According to PBEsol ΔSCF on r2SCAN geometries, the nitrogen-sulfur pair (N_O–S_O) in monoclinic hafnium(IV) oxide (charge -1, on the O site with 3 Hf at 2.04 to 2.14 Å and the O site with 4 Hf at 2.14 to 2.25 Å, atom: N with 4 Hf at 2.11 to 2.19 Å and 4 O at 2.55 to 2.71 Å, part of the defect) (remark: such values missed their lab check) has a N 1s binding energy minus that of nitrogen substituting for oxygen in charge state -1 of 0.09 eV.